Formula  Case  Functional  Remark  Result
α-cristobalite SiO2(101) with 4.9 single silanols per nm²  N atom (in Cl2H2HfN; bonded to 2 H and Hf; accepting an H bond from O) of the adsorbed product of the step O-HfCl3* + NH3 → O-HfCl2(NH2)* + HCl (earlier: HfCl4 binds at O-H and loses Cl as HCl), coverage 0.61 per nm²  PBEsol ΔSCF on r2SCAN+rVV10 geometries  its lab check passed, but had no case like this; the product may have lower forms  EB(N 1s) (adsorbate-free surface E_vac = 0, calibrated to one experimental line) 403.94 eV
β-Si3N4(0001) (6.0 NH2/nm², 6.0 NH/nm²)  surface N atom (bonded to 2 H and Si, and to Mo of the adsorbate; donating an H bond to N; level with the adsorbate-free surface's top heavy atom) beside the adsorbed product of the step Mo(CO)6 → Mo(CO)5* + CO, surface concentration Γ = 0.67 nm⁻²  PBEsol ΔSCF on r2SCAN+rVV10 geometries  its lab check passed, but had no case like this; the product may have lower forms  EB(N 1s) (adsorbate-free surface E_vac = 0, calibrated to one experimental line) 402.37 eV; XPS chemical shift of N 1s from the substrate component 1.82 eV